Computed values

1. Pb5Sn4Te10 (#12): r²SCAN mass per unit volume 7.15 g/cm3, signed distance to the hull of all other phases (positive above) 12 meV/atom, cohesive energy per atom 2.99 eV per atom, N(E_F) 0.03 per eV per atom
2. PbLaBiO6 (#149): r2SCAN+rVV10 mass per unit volume 7.77 g/cm3, signed distance to the hull of all other phases (positive above) 56 meV/atom, cohesive energy per atom 4.79 eV per atom
3. Sr2ThC6 (#14), (100) surface plane: r2SCAN+rVV10 surface energy per unit area 0.7 J m-2
4. NaSbClF5 (#1): r2SCAN+rVV10 volume per atom 17 Å3/atom
5. La3C2O2 (#139): r2SCAN+rVV10 ΔH_f -1.9 eV per atom
6. Gd3Y2Pt2Sb (#121): PBE volume per atom 26 Å3/atom
7. CsYZnTe3 (#63): r2SCAN+rVV10 magnetic moment per atom 0.0 μB/atom
8. GdNiGa4 (Cmcm): r²SCAN volume per atom 17 Å3/atom
9. silicon dimer functionalized with H2P– (left) and –OH (right) at a strain of +0.5%: PBE E_strain + E_steric -0.05 eV per dimer, ionization potential 4.58 eV
10. rhodium on the (0001) face of ruthenium (temperature 200 °C, pressure 100 Pa): PBE minimum site-exchange energy with the second layer 0.35 eV, E_act for O + H 1.18 eV, activation energy for OH + H 0.78 eV, log₁₀(t_clean/s) -0.86
11. Nb3S4 (#176): PBE mass per unit volume 4.95 g/cm3, signed distance to the hull of all other phases (positive above) -68 meV/atom, cohesive energy per atom 5.90 eV per atom, N(E_F) 0.54 per eV per atom
12. ZnWS4 (#82): r2SCAN+rVV10 volume per atom 24 Å3/atom